Simulation summary

| Formula | Space group | Case | Theory | Remark | Result |
|---|---|---|---|---|---|
| Cu$_{2}$HgPbSe$_{4}$ | I-42m, tetragonal | - | PBEsol | - | volume 24.9 Å^3/atom |
| TlInPd$_{2}$F$_{6}$ | Fm-3m, cubic | - | PBEsol | - | enthalpy of formation -1.33 eV per atom |
| Cs$_{2}$PbBr$_{4}$ | C2/m, monoclinic | -2% (010) biaxial strain | r²SCAN | - | largest Pb–ligand distance in the first coordination shell 3.077 Å; out-of-plane strain ε$_{⊥}$ for the (010) orientation 1.827 % |
| HgZnSeTe | Cc | - | HSE06 | - | calculated electronic band gap 0.87 eV |
| Rb$_{2}$CrH$_{5}$ | P4/mmm, tetragonal | - | HSE06 | not the ground state | lattice parameter a 6.293 Å; c 3.675 Å; density 2.601 g/cc; average nearest-neighbor distance 2.047 Å; mean interatomic distance between rubidium and its 10 nearest neighbouring atoms 2.970 Å |
| ScAl$_{2}$Ga$_{2}$N$_{5}$ | R3m, rhombohedral | - | HSE06 | - | frequency of the lowest Γ-point optical mode (negative values denote imaginary frequencies) 80.31 cm⁻¹ |
| ZnAlAsSe | R3m | - | PBEsol+D3 | - | calculated electronic band gap 1.44 eV |
| IrPt$_{4}$ | I4/m, tetragonal | uniaxial strain ε = +1% along [110] | MACE-MPA-0 (machine-learned potential) | - | volume 15.4 Å^3/atom |